Calculated properties

Q: What does PBE0-D3(BJ) on r2SCAN+rVV10 geometries give for the reaction Si-O + NH3 → Si-NH2 + H-O of one molecule with one Si-O bond in amorphous SiOCN with 11% H (modelled as Si40O40N18C10H14) (at one 1.64 Å bond picked as typical, with the attacked Si bonded to 4 O, and the leaving O to 2 Si at an angle of 114° to the bond) (remark: the same calculation in r2SCAN+rVV10 missed its lab check on reaction energies; the glass is a bond-switching model)?
A: The reaction energy (from the free gas and the empty glass, negative if favourable) is 1.55 eV.

Q: What does LAK on r2SCAN geometries give for an O atom (bonded to 2 Ga and 2 Zn; 3.59 Å from the defect) at an O vacancy (charge 0; the missing O was bonded to 2 In and 1 Ga; nearest metals In at 1.6 Å, Ga at 1.9 Å, In at 2.0 Å, Ga at 3.2 Å and Ga at 3.2 Å) in amorphous In-Ga-Zn oxide (In:Ga:Zn = 1:3:2) (remark: such values missed their lab check; a learned potential made the glass)?
A: The quadrupole coupling C_Q of ¹⁷O is -2.04 MHz.

Task: estimate the r2SCAN result for a freestanding 0.5 nm (010) film of orthorhombic nickel monosilicide (NiSi) [#62] (3 atomic layers).
Answer: relaxed interlayer spacing (layers 1 and 2 from the top) 1.550 Å and relaxed interlayer spacing (layers 2 and 3 from the top) 1.550 Å

Q: What does r2SCAN+rVV10 give for one Ir atom on free-standing monolayer 1H-MoSe2 with one Mo vacancy (where it lands)?
A: The Bader charge of Ir is 0.08 e, the Hirshfeld moment of Ir is 0.09 μB, the net spin moment is 3 μB and the shortest Ir-Se distance is 2.28 Å.

Task: estimate the r2SCAN+rVV10//rev-vdW-DF2 result for the Al(N(CH$_3$)$_2$)Cl fragment adsorbed on the (110) surface of NiAl terminated by both aluminum and nickel (remark: the same calculation in rev-vdW-DF2 missed its lab check).
Answer: formation energy (against Al(s), CH4(g), NH3(g), HCl(g) and H2(g)) -1.35 eV

Task: estimate the PBEsol result for an isolated Cu atom on Ir(111) precovered with 1/4 monolayer of Cl (remark: not checked against measurements; the adatom is metastable, as it's lower once it enters or rearranges the surface; it may sink or react before it hops; it has partly or wholly broken a bond of the surface; the added element's arrangement is assumed).
Answer: hopping diffusion barrier in the easiest direction 0.466 eV

Task: estimate the PBEsol on HSE06 geometries result for a nearest-neighbor H$_{\mathrm{i}}$–H$_{\mathrm{i}}$ pair in ferroelectric orthorhombic hafnium oxide (charge +1, spin 1/2, about C1 symmetry, nucleus: O with 4 Hf at 2.12 to 2.21 Å, 2.55 Å from the atom with the most spin) (remark: this charge is never the stable one; the electron may be partly the host's own).
Answer: isotropic ¹⁷O hyperfine coupling a -11.5 MHz, axial ¹⁷O hyperfine coupling b (A∥ = a + 2b) -3.94 MHz, quadrupole coupling eQVzz/h of ¹⁷O -1.35 MHz and net spin on the atom (in its Voronoi cell) 0.038 electrons

Q: What does rev-vdW-DF2 give for the reaction Nb(CO)4* → Nb(CO)3* + CO* on Si-terminated NbSi2(10-12) (remark: this method puts whole depositions too far uphill; the surface itself rearranges)?
A: The reaction energy (each species adsorbed separately) is -0.34 eV.

Q: What does r2SCAN-D4//ωB97X-D3(BJ) give for gaseous CrF5 (name: chromium pentafluoride) (remark: not checked against measurements; a ground state's spin is unsure)?
A: The adiabatic ionization energy (the cation is in loosely held pieces) is 13.20 eV.

Task: estimate the HSE06-D3(BJ)//r2SCAN+rVV10 result for a full inhibitor layer of aniline (bound by aniline → C6H6N* + H*, opening a bond of the surface) on OH/H-terminated Si(100)-(2×1) (one of each per dimer, all OH on the same side of the dimer row) (1.18 nm² cell, 2.5 molecules per nm²) (remark: r2SCAN+rVV10 missed its lab check on layers' densities and losses; this layer may not form).
Answer: mean reaction energy per molecule -0.85 eV and reaction energy of putting back the most weakly held molecule -0.71 eV

Task: estimate the harmonic transition-state theory on optB88-vdW//rev-vdW-DF2 result for AlH(CH$_3$)$_2$Cl(ads) → AlH(CH$_3$)$_2$(ads) + Cl(ads) on Al-terminated θ-phase CuAl$_2$(001) (remark: the same calculation in rev-vdW-DF2 missed its lab check on barriers).
Answer: log10 of the backward rate constant in s⁻¹ (300 °C, per site at unit coverages) 10.7

Q: What does r2SCAN give for a Zn atom (bonded to 4 O; 2.94 Å from the defect) at an O vacancy holding one H (charge -1; as H on metal; the missing O was bonded to 1 In and 2 Ga; nearest metals Ga at 1.6 Å, Ga at 1.8 Å, In at 2.3 Å, Zn at 3.2 Å and Zn at 3.2 Å) in low-density amorphous structure of InGaZnO$_4$ at 4.75 grams per cubic centimetre (remark: not checked against measurements; a learned potential made the glass; metals trap two of the electrons, and in HSE06 such forms are almost never as stable as charge +1; without the cell's charged background, about 0.2 eV higher per unit of positive charge; with the core hole its sign may differ)?
A: The initial-state Zn 1s binding-energy shift (relative to its element's mean in the defect-free film) is -0.17 eV and the initial-state Zn 1s binding-energy shift (relative to the same atom without the defect) is -0.30 eV.